rev-vdW-DF2 run on a 5-layer stack of WS2 in AbA CaC AcA BaB AbA stacking, sites lettered from the bottom, anions in capitals (remark: not checked against measurements) finished: spacing between the facing atomic planes of layers 1 and 2 (from the bottom) = 3.051 Å, spacing between the facing atomic planes of layers 2 and 3 (from the bottom) = 3.055 Å, spacing between the facing atomic planes of layers 3 and 4 (from the bottom) = 3.050 Å, spacing between the facing atomic planes of layers 4 and 5 (from the bottom) = 3.056 Å
r2SCAN+rVV10 run on a 3-layer stack of MoS2 in AbA CaC AcA stacking, sites lettered from the bottom, anions in capitals finished: spacing between the facing atomic planes of layers 1 and 2 (from the bottom) = 3.101 Å, spacing between the facing atomic planes of layers 2 and 3 (from the bottom) = 3.120 Å
r2SCAN+rVV10 run on a 3-layer stack of H-MoTe2 in AbA BcB CaC stacking, sites lettered from the bottom, anions in capitals finished: spacing between the facing atomic planes of layers 1 and 2 (from the bottom) = 3.566 Å, spacing between the facing atomic planes of layers 2 and 3 (from the bottom) = 3.567 Å
r2SCAN+rVV10 run on 5-layer stack of BN in Ab Bc Ca Ac Ca stacking, bottom-up stacking notation, uppercase anions finished: spacing between the facing atomic planes of layers 1 and 2 (from the bottom) = 3.277 Å, spacing between the facing atomic planes of layers 2 and 3 (from the bottom) = 3.265 Å, spacing between the facing atomic planes of layers 3 and 4 (from the bottom) = 3.273 Å, spacing between the facing atomic planes of layers 4 and 5 (from the bottom) = 3.285 Å
r2SCAN+rVV10 run on 4-layer-thick WSe₂ nanosheet with an AbA BcB CaC AcA stacking pattern, bottom-up stacking notation, uppercase anions finished: spacing between the facing atomic planes of layers 1 and 2 (from the bottom) = 3.278 Å, spacing between the facing atomic planes of layers 2 and 3 (from the bottom) = 3.272 Å, spacing between the facing atomic planes of layers 3 and 4 (from the bottom) = 3.262 Å
r2SCAN+rVV10 run on 2L-WSe₂ on 1L-MoSe₂ (AbA BaB AcA stacking, lettered from the bottom), stacking written from the bottom layer up, anion sites capitalized, lattice mismatch fully accommodated by strain (remark: not checked against measurements) finished: spacing between the facing atomic planes of layers 1 and 2 (from the bottom) = 3.260 Å, spacing between the facing atomic planes of layers 2 and 3 (from the bottom) = 3.281 Å
LDA run on AbA BcB CbC BcB polytype of 4-layer MoSe₂, bottom-up stacking notation, uppercase anions (remark: not checked against measurements) finished: spacing between the facing atomic planes of layers 1 and 2 (from the bottom) = 3.042 Å, spacing between the facing atomic planes of layers 2 and 3 (from the bottom) = 3.053 Å, spacing between the facing atomic planes of layers 3 and 4 (from the bottom) = 3.048 Å
LDA run on AbbA-BccB-CaaC-stacked 3-layer InSe, bottom-up stacking notation, uppercase anions (remark: not checked against measurements) finished: spacing between the facing atomic planes of layers 1 and 2 (from the bottom) = 2.871 Å, spacing between the facing atomic planes of layers 2 and 3 (from the bottom) = 2.871 Å
optB86b-vdW run on 5-layer stack of GaSe in AbbA BccB CaaC AbbA BccB stacking, bottom-up stacking notation, uppercase anions (remark: not checked against measurements) finished: spacing between the facing atomic planes of layers 1 and 2 (from the bottom) = 3.213 Å, spacing between the facing atomic planes of layers 2 and 3 (from the bottom) = 3.206 Å, spacing between the facing atomic planes of layers 3 and 4 (from the bottom) = 3.205 Å, spacing between the facing atomic planes of layers 4 and 5 (from the bottom) = 3.213 Å